Computed values

## ScAg3AsPO8 (No. 8)
PBEsol results
electron band mass: 0.49 m0

## VW3N4 (Pmm2), neutral N vacancy (next to 2 V and 4 W), 32-atom cell
r2SCAN results
DOS within ~0.4 eV of E_F: 0.417 states/eV per atom

## Ca6Pd2Ge (P-62m)
r2SCAN results
cell volume per atom: 27.6 Å3/atom

## uranium oxide selenide (No. 129), neutral vacancy on the U sublattice, 24-atom cell, from the pure elements
PBEsol results
E_f: 3.64 eV

## wolframite-type gallium orthotantalate (No. 13)
MACE-MPA-0 (machine-learned potential) results
cell volume per atom: 11.0 Å3/atom

## W2Fe3Al2 (No. 160), Ru on the Fe site (site 3 of 3), 1 in 12
r2SCAN results
energy of substitution: -0.47 eV

## K2AsPH2 (No. 1)
r2SCAN results
electron band mass: 0.47 m0

## C54 RuAl2, (0 0 1) slab, 8.8 Å film
HSE06 results
remark: doubtful: it includes the strain energy of another functional's geometry
E_surf: 2.20 J m⁻²

## Au6Sn3Bi (No. 36), (1 0 0) slab, 9.3 Å film
HISS results
calculated energy gap: 0.00 eV

## Ti4Nb2Ni9 (No. 8)
PET-OMat-S (machine-learned potential) results
isotropic aggregate V_S: 2.660 km s⁻¹
Debye temperature from elastic constants: 377.8 K

## Ca4InSb (No. 123), P on the Sb site, 1 in 4
r2SCAN results
energy of substitution: 0.23 eV

## Al2B4N5P (No. 146)
TASK results
calculated energy gap: 2.55 eV

## Ti2Ni2Ga (P4/mbm)
r2SCAN results
a-axis lattice constant: 6.705 Å
c-axis length: 3.036 Å
mass per unit volume: 6.883 g/cm³
⟨d_NN⟩: 2.474 Å
minimum interatomic distance: 2.427 Å

## Ti2Pd2Ag, (100) thin film, about 15 Å thick (on the ordered crystal's own axes), with Ni for the outermost Pd
r2SCAN results
DOS within ~0.2 eV of E_F: 0.849 states/eV per atom
spin polarisation in the vicinity of the Fermi level: 25.33 %
maximum atom-resolved spin moment: 1.254 Bohr magnetons

## Hf2PtS3Se3 (Cm), sheet, 2 layers
r2SCAN+D3(BJ) results
hole effective mass (harmonic mean over directions): 0.288 m0

## IrCo2Ni2Al5 (No. 99), (1 1 0) slab, 8.2 Å film
PBEsol results
work function: 4.93 eV